compound	system	functional	remark	result
gas-phase reaction CH3CH(CH3)NCHCH3 → CH3CHCH2 + CH3CHNH	-	rev-vdW-DF2//PBE0-D3(BJ)	the same calculation in ωB97M-V missed its lab check on main-group barriers	ΔH‡_298 (single step) 233.1 kJ mol⁻¹
the gas-phase reaction MoO2Br2 + Si(OOH)(OSiH3)3 → MoO2(OOSi(OSiH3)3)Br + HBr	second reactant: a molecular model of a hydroperoxide; surface modeled: silica	PBE0-D3(BJ)//ωB97X-D3(BJ)	not checked against measurements; another of the model's groups binds in the highest saddle, which may lie too low	activation enthalpy at 298 K relative to the separated reactants on the singlet surface 26.3 kJ mol⁻¹
the gas-phase reaction Cu(dmap)2 → Cu(CH3N(CH2)CH2CH(CH3)O) + Hdmap	Hdmap: 1-dimethylamino-2-propanol, dmap: 1-dimethylamino-2-propoxide	PBE0-D3(BJ)	the same calculation in ωB97M-V missed its lab check on main-group barriers; the saddle lies below the separated products	ΔH‡_298 (single step) 187.5 kJ mol⁻¹; entropy of activation at 298 K and 1 bar for a single step -2 J/(mol K)
abstraction reaction GeCl4 + SiCl3 → GeCl3 + SiCl4 in the gas phase	-	r2SCAN-D4//ωB97X-D3(BJ)	the same calculation in ωB97M-V missed its lab check on activation energies	activation enthalpy ΔH‡ at 298 K for the doublet pathway from isolated reactants 6.2 kJ mol⁻¹
gas-phase reaction BMe2Et → BHMe2 + C2H4	-	ωB97M-V	this method missed its lab check	ΔH^‡(298 K), single step 148.0 kJ mol⁻¹; G_TS − G_reactants at 298 K and 1 bar, single step 156 kJ mol⁻¹; G_TS − G_reactants at 500 K and 1 bar, single step 160 kJ mol⁻¹; G_TS − G_reactants at 700 K and 1 bar, single step 164 kJ mol⁻¹; ΔS‡ (298 K, 1 bar), one step -28 J/(mol K)
MoO2I2 + Si2H6 → MoH(O)2I + SiH3SiH2I (gas-phase ligand exchange)	-	PW6B95-D3(BJ)//ωB97X-D3(BJ)	not checked against measurements	activation enthalpy at 298 K relative to the separated reactants on the singlet surface 101.9 kJ mol⁻¹
the gas-phase reaction Si(CH3)3(OCH3) + SiH3OH → Si(CH3)3(OSiH3) + CH3OH	second reactant: a molecular model of a lone silanol, in its smallest model; surface modeled: silica	PW6B95-D3(BJ)//ωB97X-D3(BJ)	not checked against measurements	activation enthalpy at 298 K relative to the separated reactants on the singlet surface 100.0 kJ mol⁻¹
gas-phase reaction Cu(Me-amd) → CuH + CH3NC(CH3)NCH2	Me-amd: N,N'-dimethylacetamidinate	rev-vdW-DF2//PBE0-D3(BJ)	the same calculation in ωB97M-V missed its lab check on main-group barriers; the saddle lies below the separated products	ΔH‡_298 (single step) 22.2 kJ mol⁻¹
gas-phase protolysis Ru(C2H5)Cp(CO)2 + N2H4 → Ru(NH2NH)(C2H5)(CO)2 + CpH	-	r2SCAN-D4//ωB97X-D3(BJ)	the same calculation in ωB97M-V missed its lab check on activation energies; the saddle lies below the separated products; part of the path wasn't followed, so the barrier may be higher	activation enthalpy at 298 K relative to the separated reactants on the singlet surface 64.2 kJ mol⁻¹
gas-phase protolysis IrCp(CO)2 + HI → IrI(CO)2 + CpH	-	PBE0-D3(BJ)//ωB97X-D3(BJ)	the same calculation in ωB97M-V missed its lab check on activation energies	activation enthalpy at 298 K relative to the separated reactants on the singlet surface 93.5 kJ mol⁻¹
gas-phase reaction Ge(OiPr)4 → Ge(OH)(OiPr)3 + propene	-	ωB97M-V//PBE0-D3(BJ)	not checked against measurements	ΔH^‡(298 K), single step 244.3 kJ mol⁻¹; G_TS − G_reactants at 298 K and 1 bar, single step 239 kJ mol⁻¹; G_TS − G_reactants at 500 K and 1 bar, single step 236 kJ mol⁻¹; G_TS − G_reactants at 700 K and 1 bar, single step 232 kJ mol⁻¹
VOCl3 + AlH3 → VH(O)Cl2 + AlH2Cl (gas-phase ligand exchange)	-	PBE0-D3(BJ)//ωB97X-D3(BJ)	not checked against measurements; the saddle lies below the separated products	activation enthalpy at 298 K relative to the separated reactants on the singlet surface -57.1 kJ mol⁻¹
gas-phase reaction Al(N(CH3)2)2(MeCp) → AlH(N(CH3)2)2 + cyclo[C(CH2)CHCHCHCH]	-	rev-vdW-DF2//PBE0-D3(BJ)	the same calculation in ωB97M-V missed its lab check on main-group barriers; a bond opens before this saddle, over an unknown barrier	ΔH‡_298 (single step) 172.3 kJ mol⁻¹
abstraction reaction GeCl2 + SiH3 → GeCl + SiH3Cl in the gas phase	-	PBE0-D3(BJ)//ωB97X-D3(BJ)	the same calculation in ωB97M-V missed its lab check on activation energies; the saddle lies below the separated products	activation enthalpy ΔH‡ at 298 K for the doublet pathway from isolated reactants -49.2 kJ mol⁻¹
gas-phase reaction Se(NEt2)2 + NH3 → Se(NH2)(NEt2) + HNEt2	-	CCSD(T)//ωB97M-V	not checked against measurements; the barrier from the reactants' complex may be much higher	enthalpy of activation at 298 K (one step, relative to separated reactants) 135.9 kJ mol⁻¹
gas-phase reaction WF6 + Si(OCH3)(OSiH3)3 → W(OSi(OSiH3)3)F5 + CH3F	second reactant: a molecular model of a methoxy group; surface modeled: silica	r2SCAN-D4//ωB97X-D3(BJ)	not checked against measurements	activation enthalpy at 298 K relative to the separated reactants on the singlet surface 203.1 kJ mol⁻¹